Simulation summary

Q: What does MACE-MPA-0 (machine-learned potential) give for an isolated sheet of I2 Sn1?
A: The ΔHf is -0.69 eV atom⁻¹.

Q: What does DFT (PBEsol) give for orthorhombic ordered SnS₁.₅Se₀.₅ [Ima2] (+2% biaxial strain in the (001) plane)?
A: The longest Sn bond length in the first coordination shell is 2.714 Å and the relative change in the (001) interplanar spacing is -0.880 %.

Q: What does B3PW91 give for B3 AlAs (at 2 GPa)?
A: The calculated direct gap Eg,dir is 3.524 eV.
Experiment gives AlAs (F-43m) at ambient pressure a smallest direct gap of 3.0 eV (300 K).

Q: What does DFT (PBEsol) give for trigonal Co10 Fe3 Pt1 [P3m1]?
A: The electronic DOS in a window of about ±0.4 eV centered on the Fermi energy is 1.177 states/eV per atom, the near-EF spin polarization is -38.47 % and the highest spin moment of any atom is 2.352 μB.

Q: What does MACE-MPA-0 (machine-learned potential) give for monoclinic Al1 Cu2 Ga1 O4 [C2/m] (remark: without LO-TO splitting)?
A: The highest Γ-point phonon frequency is 670 1/cm.

Q: What does MACE-MPA-0 (machine-learned potential) give for orthorhombic Ge3 N2 O3 [Cmc2₁]?
A: The lowest ω_opt(Γ) (< 0 if imaginary) is 74.19 1/cm.

Q: What does RPBE give for cubic C1 Co3 Li1 [Pm3̄m] (spins ferromagnetic)?
A: The electronic DOS in a window of about ±0.2 eV centered on the Fermi energy is 0.965 states/eV per atom, the near-EF spin polarization is -78.56 % and the highest spin moment of any atom is 0.734 μB.

Q: What does DFT (r2SCAN) give for tetragonal Pb1 Te3 Tl4 [I4/mcm] (+2.25% biaxial strain in the (001) plane)?
A: The strain energy Es is 5.461 meV per atom and the mean biaxial stress (tension positive) is 1.139 GPa.